First-principles data

- germanium(II) telluride, two-dimensional crystal: LDA valence band maximum below the vacuum level 4.3 eV
- Cd2SSe, sheet: RPBE (remark: doubtful) valence band maximum below the vacuum level 4.8 eV
- In₈Te₂Se₅S, two-dimensional crystal, uniaxially strained in-plane by +1.5%, normal to a shortest lattice vector: PBEsol valence band maximum below the vacuum level 5.8 eV
- TiBr2, sheet, -1.2% uniaxial strain along a shortest lattice vector: PBEsol+SOC valence band maximum below the vacuum level 4.4 eV
- tin(IV) oxide, two-dimensional crystal: PBE valence band maximum below the vacuum level 8.7 eV
- HfSSe, two-dimensional crystal, uniaxially strained by +0.8% along a shortest lattice vector: LDA valence band maximum below the vacuum level 5.9 eV
- VCrCl₆, two-dimensional crystal, uniaxially strained in-plane by +1%, normal to a shortest lattice vector: PBE valence band maximum below the vacuum level 5.9 eV
- molybdenum(IV) selenide, two-dimensional crystal, same cell size and shape as MoS₂: PBE valence band maximum below the vacuum level 5.1 eV